Compound & Case & Method & Remark & Initial-state ΔBE(Zn 1s) vs. the Zn mean in the defect-free film [eV] & Defect-induced initial-state shift in the Zn 1s binding energy of the same atom [eV] \\
\hline
amorphous InGaZnO4 of low density (4.75 g/cm³) & Zn atom (bonded to 3 O; 3.01 Å from the defect) at interstitial H (charge +1; as a hydroxyl; nearest metals In at 2.8 Å, In at 2.8 Å, Ga at 2.8 Å, In at 2.9 Å and Ga at 2.9 Å) & DFT (r2SCAN) & not checked against measurements; a learned potential made the glass; without the cell's charged background, about 0.2 eV higher per unit of positive charge; with the core hole its sign may differ & 0.78 & 0.18 \\